Q: What does rVV10 give for C8H18N2Te4 (C2/m) (at 1 GPa)?
A: The hole mass (harmonic mean over directions) is 5.624 m_e.